Simulation summary

At the r2SCAN meta-GGA level, SrCu₂SiS₃Se (No. 1) shows a bulk elastic modulus of 45 GPa. At the r2SCAN meta-GGA level, In4P2BiSb (P-4m2) shows a cell volume per atom of 31 A^3/atom. At the r2SCAN meta-GGA level, barium titanium oxide (No. 148) shows a lowest zone-centre optic mode frequency (negative when imaginary) of 110.0 cm^-1, an average electronic part of the relative permittivity of 4.523, an isotropically averaged refractive index n(λ → ∞) of 2.127 and a ne − no of -0.146. Measurements on BaTiO3 (P4mm) find an electronic permittivity of 5.8 (square of refractive index) and a size of the birefringence of 0.07 (single crystal). Measurements on BaTiO3 (cubic) find a refractive index of 2.42 (at 633 nm, above Curie temperature). According to rigid-ion Morse (force field), Ca₆GeO₈ (No. 225) has a polycrystalline longitudinal elastic wave velocity vl of 7.601 km/s, a transverse elastic wave velocity in the polycrystal of 4.368 km/s and a ΘD (elastic) of 600.4 K. At the r2SCAN meta-GGA level, Ba₂HFCl₂ (No. 115) shows a lowest zone-centre optic mode frequency (negative when imaginary) of 81.51 cm^-1, an average electronic part of the relative permittivity of 3.106, an isotropically averaged refractive index n(λ → ∞) of 1.762 and a ne − no of -0.005. At the MACE-MPA-0 (machine-learned potential) level, Mn2AlB2 MAB phase (Cmmm) (+2% biaxial strain in the (001) plane) shows a lowest zone-centre optic mode frequency (negative when imaginary) of 181.2 cm^-1. According to SevenNet-0 (machine-learned potential), Cu2CdHfSe2Te2 (Fmm2) (-0.5% biaxial strain in the (001) plane) has a strain energy of 0.154 meV atom⁻¹ and an average of the two in-plane principal stresses (tension taken as positive) of -0.176 GPa. At the PET-MAD-S 1.6 (machine-learned potential) level, MgCdSi₂As₄ (No. 82) shows a ΔEf of -0.3 eV per atom. At the PBE0 level, MnBeZn₂O₄ (No. 121) (in the MgBeZn₂O₄ lattice) (remark: without LO-TO splitting) shows a highest Γ-point phonon frequency of 689 cm^-1. According to vdW-DF, ScTiAuGa (No. 99) has a cell volume per atom of 19 A^3/atom. According to DD-RSH-CAM, AgTlGeBr6 (P312) has a calculated Eg (direct) of 2.309 eV. At the r2SCAN meta-GGA level, AgCuGa₂O₄ (No. 187) (remark: without LO-TO splitting) shows a highest Γ-point phonon frequency of 741 cm^-1. At the DFT (PBEsol) level, SnGeSi₄ (No. 156) (remark: doubtful: the gap is so narrow that the bands may be crossed or inverted) shows a calculated band-gap energy of 0.1 eV. At the DFT (PBEsol) level, YFe₂Ga₂C (No. 123) (remark: without LO-TO splitting) shows a highest Γ-point phonon frequency of 554 cm^-1. According to r2SCAN meta-GGA, barium selenide (No. 194) has a ΔEf of -2.3 eV per atom. Measurements on BaSe (Fm-3m) find a formation enthalpy of -89 kcal/mol (298.15 K). At the HSE06+D3(BJ) level, HfZrSe₂Te₂ (No. 12) (-0.8% equibiaxial strain in (100)) shows a calculated band-gap energy of 0.0 eV. At the r2SCAN meta-GGA level, Li₂CdI₄ (No. 111) (+1.2% equibiaxial strain in (001)) shows a low-frequency dielectric constant of 6. According to HISS+SOC, K2ZnPbO4 (P2/m) has a cell volume per atom of 14 A^3/atom. At the DFT-LDA level, WMo₂Cr (No. 123) (remark: without LO-TO splitting) shows a highest Γ-point phonon frequency of 261 cm^-1. At the r2SCAN meta-GGA level, ZrTaSi (P4/nmm) shows a cell volume per atom of 18 A^3/atom. According to HSE06 hybrid DFT, Hf₃VN₄ (No. 25) has a calculated band-gap energy of 0.0 eV. According to HSE06 hybrid DFT, MgHg₃S₃Te (No. 31) has a cell volume per atom of 27 A^3/atom. At the DFT (PBEsol) level, CsMgN₃O₆ (No. 146) shows a lowest zone-centre optic mode frequency (negative when imaginary) of 80.91 cm^-1, an average electronic part of the relative permittivity of 2.934, an isotropically averaged refractive index n(λ → ∞) of 1.713 and a ne − no of -0.033. At the GW (G0W0 from r²SCAN) level, InAlB2As4 (Pmm2) (on the lattice of InAlB2P4) shows a calculated Eg (direct) of 0.776 eV.